DFT results

* Na3LiS4 in P-6m2, (11-20) surface, 6.5 Å film: vdW-DF (remark: doubtful: it includes the strain energy of another functional's geometry) surface energy 0.5 J/m^2
* Y, (0001) film, about 11 Å thick, with La for the outermost Y: PBE computed band gap 0.0 eV
* ordered Cs0.5K1.5AgBi in Pm: PET-OMat-S (machine-learned potential) incompressibility 14 GPa
* HfVO4 in P21/c: PBEsol crystallographic density Dx 7.369 g/cm³, average distance from each atom to its closest neighbor 1.936 Å, a 5.527 Å, b-axis length 4.702 Å, unit-cell parameter c 5.545 Å, conventional unit-cell parameter β 113.4 °
* (100) cesium strontium bromide surface in Pnma, 8.4 Å film: revPBE+D3(BJ) electron affinity 2.2 eV
* ordered MgCl0.5Br1.5 in P2/m: PBE+D3(BJ) average electron effective mass 0.31 m₀
* ordered Cd0.25Hg0.75Te in P-43m: LDA (remark: doubtful) modulus of rigidity (Hill average) 12.07 GPa, aggregate Young's modulus Y (VRH) 33.38 GPa, Poisson's ratio (Hill) 0.383, longitudinal wave speed cL in a polycrystal 2.873 km s⁻¹, transverse wave speed cT in a polycrystalline solid 1.253 km s⁻¹, elastic-constant Debye temperature TD 131.3 K
* cadmium indium selenide in I-42m: PBE+D3 (remark: doubtful: it includes the strain energy of another functional's geometry) formation energy from the elements -0.6 eV atom⁻¹
* VWTa2Ge2Si6 in I4mm: PBEsol mean density of states in a window of roughly ±0.4 eV centred on EF 0.292 states/eV per atom
* Ga3As2Sb in P3m1, Ge atom occupying a Sb lattice site, 1 in 4: PET-OMat-S (machine-learned potential) substitution energy E_sub 0.3 eV
* zinc-blende AlAs in F-43m: PBEsol+D3(BJ) maximum phonon frequency at Γ (simulation cell) 392.9 1/cm
* (010) orthorhombic platinum monosilicide surface, 3.6 Å film: PBEsol surface energy 1.5 J/m^2
* Co3NiSi4 in P21, (100) surface, 8.9 Å film: MACE-MPA-0 (machine-learned potential) surface energy 2.2 J/m^2
* ZrMo2 in I41/amd, neutral vacancy on the Zr sublattice, under -0.8% of biaxial strain in the (001) plane, 24-atom cell: LDA mean density of states in a window of roughly ±0.4 eV centred on EF 0.864 states/eV per atom
* (110) CsRbPtCl6 surface in F-43m, 11.0 Å film: HSE06@PBE computed band gap 3.3 eV
* (11-20) CoNi surface in P-6m2, 4.9 Å film: PBEsol magnetic moment per atom 1.3 μB/atom
* (110) alpha′-CoFe surface, 7.9 Å film: PBEsol magnetic moment per atom 2.2 μB/atom
* ordered In0.75Ga0.25Sb0.25P0.75 in R3m, neutral Sb-on-Ga antisite, 32-atom cell: r2SCAN avg. 1NN radial relaxation around the defect (+ outward, − inward) 0.224 Å, displacement d_max of the most displaced host atom 0.357 Å
* Mg3Al4 in C2/m, Zn substituting for Al (next to 6 Al and 6 Mg), 3.12% Zn: r2SCAN (remark: doubtful: the cells may differ in a second way, such as a distortion that only some of them made, so their differences needn't come from the stated change) mean density of states in a window of roughly ±0.4 eV centred on EF 0.377 states/eV per atom
* (110) germanium-I surface, 10.2 Å film, hydrogen-capped: PBEsol E_vac − E_VBM 4.4 eV
* ordered Ge0.75Si0.25O2 in Pmmm: PBE formation energy from the elements -1.8 eV atom⁻¹
* AlIn2Ga9N12 in P31m: PBEsol hole effective mass (harmonic mean over directions) 0.445 m₀, ΔE_mix vs. P3m1 InGa3N4 and P3m1 AlGa3N4 -9.853 meV atom⁻¹
* rock-salt NbC in Fm-3m, (001) surface, 11.2 Å film: PBE workfunction 3.7 eV; vs measured: NbC (Fm-3m): work function 4.02 eV (298 K)
* CdCl2-type cobalt dichloride: MS2 highest spin moment of any atom 2.544 μ_B; vs measured: ordered moment 3.1 μB (rhombohedral, for Co, neutron diffraction)